First-principles data

ordered BBr1.5I1.5 (P-6, no. 174), at 3 GPa; SCAN+rVV10; average volume per atom 28.7 Å^3/atom
LiBGeO4 (I-4, no. 82), +1% biaxial strain in the (110) plane; HSE06@PBE; calculated minimum direct band gap 6.892 eV
Fr2SnH6 (P-3m1, no. 164); DFT (r2SCAN); formation energy -0.07 eV atom⁻¹
C16H11BrO (P2_1/c, no. 14); DFT (LDA); calculated Eg 1.92 eV